| Crystal | Space group | Case | Method | Remark | Density of states within about 0.2 eV of the Fermi level [states/eV per atom] |
|---|---|---|---|---|---|
| PdCu3 (1 0 0) surface | I4/mmm | d_slab = 9.2 Å | HISS+SOC | - | 0.193 |
| Sc3ZrPd2 (1 0 1) surface | P4/mmm | d_slab = 12.6 Å | PBEsol | doubtful | 1.056 |
| Ti4CuGa5 | P4/m | (101) surface, 13.1 Å film | GAM | - | 0.822 |
| VAu (0 1 0) surface | P2_1/m | d_slab = 6.9 Å | HSE06 | - | 0.461 |